## Hf2Mn3Fe (P63/mmc), (10-10) surface, 8.3 Å film
DFT (r2SCAN) results
remark: doubtful
work function: 3.83 eV